Computed values

CoCr$_2$O$_4$ spinel was studied in PBE+U (remark: of the electrons alone, at long wavelengths), where its refractive index equals 2.39 and its linear birefringence equals 0.000.
Within r2SCAN0, BaZnP$_2$O$_7$ in P$\bar{1}$ (remark: of the electrons alone, at long wavelengths) is found to have a refractive index of 1.64 and a linear birefringence of 0.0410.